| crystal | space group | case | functional | remark | γ_surf [J/m^2] |
|---|---|---|---|---|---|
| Ca7Au3 | Pbca | (010) surface plane | r²SCAN | - | 0.64 |
| TaNb2O7F | Cmmm | (310) surface plane | r²SCAN | - | 0.73 |
| Ag18RhN6Se5O18 | P1 | (100) surface | r²SCAN | may be polar | 0.49 |
| GdFe4B | P6/mmm | (10-10) surface plane | r²SCAN | - | 2.09 |